DFT results

CHGNet 0.3.0 (machine-learned potential) gives a freestanding sheet of MoTe2 (in-plane εxx = εyy = -0.5%) an E(ε) − E(0) of 0.533 meV atom⁻¹ and an average in-plane stress (tensile positive) of -0.453 N/m.
PBEsol predicts that zinc-blende ZnS [F-43m] (-2% biaxial strain in the (111) plane) has an E(ε) − E(0) of 8.281 meV atom⁻¹.
MACE-MPA-0 (machine-learned potential) predicts that WMoZn6N8 [Pm, no. 6] (+1% (010) biaxial strain) has an E(ε) − E(0) of 1.757 meV atom⁻¹ and a half-trace of the in-plane stress tensor (compression negative) of 2.225 GPa.
PET-OMat-S (machine-learned potential) predicts that AlScN2 [P4/mmm, no. 123] (-1% uniaxial strain parallel to [100]) has an E(ε) − E(0) of 1.402 meV atom⁻¹ and a uniaxial normal stress (compression negative) of -4.350 GPa.
PET-MAD-S 1.6+D3(BJ) (machine-learned potential) predicts that Ti2SrBaO6 [P4mm, no. 99] (-1.6% uniaxial strain parallel to [110]) has an E(ε) − E(0) of 2.816 meV atom⁻¹ and a uniaxial normal stress (compression negative) of -4.627 GPa.
PET-OMat-S (machine-learned potential) predicts that Cr2CN [P-6m2, no. 187] (+2.4% (10-10) biaxial strain) has an E(ε) − E(0) of 22.69 meV atom⁻¹ and a half-trace of the in-plane stress tensor (compression negative) of 17.87 GPa.
PET-MAD-S 1.6 (machine-learned potential) predicts that Bi2HfSrSb4 [P4/mmm, no. 123] (+3% biaxial (001) strain at constant perpendicular cell length) has an E(ε) − E(0) of 18.33 meV atom⁻¹ and a half-trace of the in-plane stress tensor (compression negative) of 3.288 GPa.
MACE-MPA-0 (machine-learned potential) predicts that marcasite-type RuAs2 (+2.4% biaxial (001) strain at constant perpendicular cell length) has an E(ε) − E(0) of 24.61 meV atom⁻¹ and a half-trace of the in-plane stress tensor (compression negative) of 8.843 GPa.